According to r2SCAN+rVV10 on rev-vdW-DF2 geometries, an ordered monolayer of the amine C12H27N (R-NH2 → RNH2*, R = dodecyl) on pristine anatase TiO2(101) (coverage 5.17 molecules nm⁻², 2 per surface cell) (remark: this kind of calculation missed its lab check; such changes were mostly too negative) has a change in work function on coating (the step in the vacuum level, with no band bending) of -2.92 eV.
At the r2SCAN+rVV10 on rev-vdW-DF2 geometries level, an ordered monolayer of the alkene C12H7F17 (Si-H* + R-CH=CH2 → Si-CH2CH2R*, R = 1H,1H,2H,2H-perfluorodecyl) on Si(100)-(2×1), with one H on each dimer atom (3.38 molecules per nm², 2 per cell) (remark: this kind of calculation missed its lab check; such changes were mostly too negative) shows a change in work function on coating (the step in the vacuum level, with no band bending) of 0.68 eV.
At the r2SCAN+rVV10 on rev-vdW-DF2 geometries level, an ordered monolayer of the thiol C6H5F9S (R-SH → RS* + H*, R = 1H,1H,2H,2H-perfluorohexyl, H* on a surface anion) on bare monoclinic WO3(001) (1.84 molecules per nm², 1 per cell) (remark: this kind of calculation missed its lab check; such changes were mostly too negative; protons moved, so the layer isn't quite the equation's product) shows a change in work function on coating (the step in the vacuum level, with no band bending) of -0.47 eV.
At the r2SCAN+rVV10 on rev-vdW-DF2 geometries level, an ordered monolayer of the sulfonic acid C6H6O3S (R-SO3H → RSO3* + H*, R = phenyl, H* on a surface anion) on bare Cu2O(111) surface (coverage 3.23 molecules nm⁻², 1 per surface cell) (remark: this kind of calculation missed its lab check; such changes were mostly too negative; a non-stoichiometric surface may be more stable; includes a rearrangement of the surface) shows a change in work function on coating (the step in the vacuum level, with no band bending) of -1.02 eV.